DFT results

Compound  Space group  System  measured  Theory  Result
ordered BiSbSe$_{1.5}$Te$_{1.5}$  Cm  [001]–[010] shear strain: +3.38%  -  PBE+D3(BJ)  energy relative to the unstrained structure 3.039 meV/atom; τ 0.947 GPa
zinc-blende aluminum nitride  -  -  AlN (P63mc): bulk modulus 201 GPa (ceramic, hot pressed, 1% porosity)  MACE-MPA-0 (machine-learned potential)  K$_{0}$ 206 GPa